According to transition-state theory on optB88-vdW//r²SCAN+rVV10, tetrakis(dimethylamido)hafnium adsorbed on a full inhibitor layer of aniline (bound by aniline + OH* → C6H6N* + H2O; 4.6 per nm²) on hydroxylated (-111) surface of monoclinic HfO2 with terminal and bridging OH coverages of 2.3 and 2.3 nm⁻², respectively (A = 1.31 nm² per cell) (remark: not checked against measurements; with estimated vibrations) has a lg(k_des/s⁻¹), molecular desorption, T = 150 °C of 10.2, a lg(k_des/s⁻¹), molecular desorption, T = 250 °C of 11.9 and a lg(k_des/s⁻¹), molecular desorption, T = 350 °C of 13.1.